{"formula": "InGaZnO4 (amorphous, low density, 5.53 g/cm³)", "case": "O atom (bonded to 1 In, 1 Ga and 1 Zn; 2.71 Å from the defect) at an O vacancy (charge 0; the missing O was bonded to 1 In, 2 Ga and 1 Zn; nearest metals Zn at 1.5 Å, Ga at 1.7 Å, Ga at 2.3 Å, In at 2.4 Å and Ga at 3.7 Å)", "xc": "DFT (r2SCAN)", "remark": "such values missed their lab check; a learned potential made the glass", "quadrupole coupling C_Q of ¹⁷O [MHz]": 4.23, "field-gradient asymmetry η": 0.71}